sodium bifluoride (NaHF2) (space group R-3m, no. 166), at 2 GPa by DFT-PBEsol (remark: doubtful) -> CTE ∥ c at room temperature -1.716 ×10⁻⁶ K⁻¹